First-principles data

Q: What does CCSD(T)//ωB97X-D3(BJ) give for the gas-phase dissociative electron attachment e⁻ + AlMe(OH)2 → AlMe(OH)⁻ + OH (remark: not checked against measurements)?
A: The reaction threshold energy from thermochemistry at 0 K is 4.46 eV.

Task: estimate the scalar-relativistic LDA result for a single gas-phase pair of neutral In and W atoms (energies in the center-of-mass system, collision at zero impact parameter, lowest state found) (remark: not checked against measurements; lacks spin-orbit coupling, which matters here).
Answer: distance of closest approach r0 at E = 1 eV 2.065 Å, distance of closest approach r0 at E = 3 eV 1.956 Å, distance of closest approach r0 at E = 10 eV 1.748 Å, distance of closest approach r0 at E = 30 eV 1.510 Å and distance of closest approach r0 at E = 100 eV 1.228 Å

Task: estimate the ωB97M-V//r2SCAN+rVV10 result for the reaction Si* + F* + CF3COOH(g) → Si(CF3COO)* + HF(g) at a top Si atom (originally bonded to 3 O and 1 F) on α-cristobalite SiO2(101), θ(F) = 4.9 nm⁻² (surface area of 1.63 nm² per cell) (remark: not checked against measurements).
Answer: reaction energy ΔE for taking up the ligand 0.49 eV

Task: estimate the LAK + Boltzmann transport with a constant mean free path result for Ir4Si5 (P21/m, monoclinic) (relaxed using the r2SCAN functional, b the shortest axis and c the longest) (remark: the same calculation in r2SCAN missed its lab check; so anisotropic that a polycrystal's value can lie far from the mean).
Answer: apparent carrier density 1/(e·abs(⟨RH⟩)) at 295 K 1.40 ×10²² cm⁻³ and ratio of Hall mobility to mean free path (in nm) at 295 K 1.53 cm²/(V s)

Q: What does ωB97M-V/C-PCM//B3LYP-D4 give for acidic Hf–O hydrolysis (cluster: Hf(OH)2F-OHf(OH)3, model for: HfO2, etchant: aq. H3O⁺) (3 extra explicit H2O, [etchant] = 1 M, hydrolysis pathway) (remark: this method missed its lab check; the change with temperature is unreliable; the metal has fewer neighbors than in many solids, so may react far more easily than its film; the metal may hold too few waters; ωB97M-V's barriers on metals are below measured ones; forms with a further bridge, which can be much lower, were left out)?
A: The log10 of the per-bond transition state theory rate in s⁻¹ at 80 °C in 1 M etchant is 2.1 and the log10 of the per-bond transition state theory rate in s⁻¹ at 160 °C in 1 M etchant is 3.9.

Task: estimate the optB88-vdW//r2SCAN+rVV10 result for the reaction [C6H4N3]* + HfCl4 → Cl* + [C6H4N3]HfCl3 at a full inhibitor layer of benzotriazole (bound by benzotriazole + NH2* → C6H4N3* + NH3; 3.4 per nm²), less one molecule per cell, on amorphous Si3N4 film surface with NH2 and NH site densities of 4.3 and 4.3 nm⁻², respectively (A = 1.16 nm² per cell) (remark: not checked against measurements; an unconfirmed saddle; its edge-sharing tetrahedra may be unusually reactive; one patch of a glass that a learned potential made; the slab has a lower form).
Answer: apparent barrier (transition state vs. separated reactants) -0.64 eV and surface reaction barrier starting from the adsorbed state 0.75 eV

Task: estimate the scalar-relativistic r2SCAN result for a single gas-phase pair of neutral Fe and Ge atoms (lowest electronic state found, relative to the separated-atom limit) (remark: not checked against measurements).
Answer: pair interaction energy at an interatomic distance of 1.2 Å 36.49 eV, pair interaction energy at an interatomic distance of 1.3 Å 21.91 eV, pair interaction energy at an interatomic distance of 1.4 Å 12.83 eV, pair interaction energy at an interatomic distance of 1.5 Å 7.073 eV, pair interaction energy at an interatomic distance of 1.6 Å 3.394 eV and pair interaction energy at an interatomic distance of 1.8 Å -0.595 eV

Q: What does transition-state theory on rev-vdW-DF2//r2SCAN+rVV10 give for the reaction Ru(tmm)(CO)3 → Ru(tmm)(CO)2* + CO (Ru(tmm)(CO)3 = tricarbonyl(trimethylenemethane)ruthenium) at a full inhibitor layer of butylphosphonic acid (bound by BuPO3H2 + OH* → PC4H10O3* + H2O; 4.5 per nm²) on hydroxylated (-111) surface of monoclinic ZrO2, with 4.5 bridging OH groups per nm² (1.33 nm² supercell, gas pressure 10 Pa) (remark: not checked against measurements; a surface atom is drawn up, over an unknown barrier; from a constrained structure, not a true saddle; the final products' energy is unknown; the reference layer relaxed to a lower form; with estimated vibrations)?
A: The log10 of the net turnover frequency in s⁻¹ at 150 °C, neglecting competing reactions is -100.6, the log10 of the net turnover frequency in s⁻¹ at 250 °C, neglecting competing reactions is -81.5 and the log10 of the net turnover frequency in s⁻¹ at 350 °C, neglecting competing reactions is -68.5.

Q: What does harmonic transition-state theory on optB88-vdW//rev-vdW-DF2 give for the reaction Ru(chd)(CO)* → Ru(CO)* + chd* on Ru(0001) (chd: 1,3-cyclohexadiene) (remark: the same calculation in rev-vdW-DF2 missed its lab check on barriers; close to its periodic image, so may depend on the cell's size; DFT didn't follow the whole path)?
A: The base-10 logarithm of the forward reaction rate constant in s⁻¹ at 200 °C is 4.8, the base-10 logarithm of the forward reaction rate constant in s⁻¹ at 300 °C is 6.2, the base-10 logarithm of the forward reaction rate constant in s⁻¹ at 400 °C is 7.2 and the log10(k_rev/s⁻¹) at 300 °C, per site at unit coverages is 6.5.

Task: estimate the r2SCAN + T-matrix and Boltzmann transport result for a F_As center in InAs (q = 0, F displaced into an interstitial–vacancy-like geometry, n_def = 1 × 10²⁰ cm⁻³) (remark: this method missed its lab check; the host's gap nearly or wholly closes in this functional; rough, as a distortion around the defect is nearly unstable).
Answer: mean phonon-defect scattering rate at 0.5 THz (mass perturbation only) 0.014 ns⁻¹, mean phonon-defect scattering rate at 1 THz (mass perturbation only) 0.31 ns⁻¹, mean phonon-defect scattering rate at 1.5 THz (mass perturbation only) 3.5 ns⁻¹ and mean phonon-defect scattering rate at 2 THz (mass perturbation only) 6.5 ns⁻¹

Q: What does B3LYP-D4/C-PCM with 12 explicit outer waters give for aqueous [ZnF3(H2O)2]⁻ (trigonal bipyramidal, singlet)?
A: The mean Zn–F bond distance is 1.983 Å, the mean Zn–O(water) bond distance is 2.131 Å, the number of hydrogen bonds accepted from the solute by outer-shell water molecules is 4 and the nHB accepted from outer-shell waters is 8.

Q: What does HSE06 give for interstitial fluorine in amorphous indium zinc oxide (In:Zn = 1:1) (average over sites, Fermi energy at the conduction band bottom, with respect to ½F2) (remark: a learned potential made the glass; not checked against measurements)?
A: The defect formation energy, q = -1 is -2.79 eV.